First-principles data

r2SCAN+rVV10 with HSE06 band edges predicts that Fm-3m Rh2P(111) on C2/m Lu2Si2O7(110) (remark: this method failed a lab check: a barrier's change between two metals on one substrate) has an electron barrier of 2.61 eV and a hole barrier of 4.11 eV.
r2SCAN+rVV10 gives a Pmc2$_{1}$ AlGaN$_{2}$(100)/Fm$\bar{3}$m Cu(110) stack (remark: this method missed its lab check) a static permittivity of the film's bulk crystal along the normal of 8.63 and an electronic permittivity of the film's bulk crystal along the normal of 4.74.
r2SCAN+rVV10 predicts that Ga$_{2}$O$_{3}$(100) (β-gallia type) covered by CuZn(110) (remark: this method failed a lab check: a work of adhesion's change between two substrates) has a work of separation of 0.68 J/m², a work of adhesion (at most twice the metal's surface energy) of 0.68 J/m² and a contact angle of 126 degrees.
r²SCAN gives a NiAs contact on GaN(10$\bar{1}$0) an interface energy of 1.60 J/m².
HSE06 + SOC predicts that Si$_{0.4375}$Ge$_{0.5625}$/Si$_{0.6875}$Ge$_{0.3125}$ (substrate: Si(001)) has an electron barrier from the first layer into the second of -0.096 eV, a hole barrier from the first layer into the second of 0.258 eV, a calculated first layer's gap of 0.733 eV and a calculated second layer's gap of 0.896 eV.
HSE06 + SOC predicts that Al$_{0.9375}$Ga$_{0.0625}$As$_{0.875}$P$_{0.125}$/In$_{0.75}$Ga$_{0.25}$P (substrate: Al$_{0.125}$Ga$_{0.875}$As(001)) has an electron barrier from the first layer into the second of -0.187 eV, a hole barrier from the first layer into the second of -0.161 eV, a calculated first layer's gap of 1.961 eV and a calculated second layer's gap of 1.613 eV.
r2SCAN+rVV10 with HSE06 band edges predicts that R$\bar{3}$m GeSb$_{2}$Te$_{4}$(0001) grown on P4/mbm RbAlF$_{4}$(001) has a valence offset (film less substrate) of 3.02 eV.
r2SCAN+rVV10 predicts that an antimony trisulfide (100) (Pnma)/lanthanum chromite (100) (Pnma) stack has a work of separation of 0.76 J/m², a shortest distance across of 2.14 Å and an interface dipole of 0.14 eV.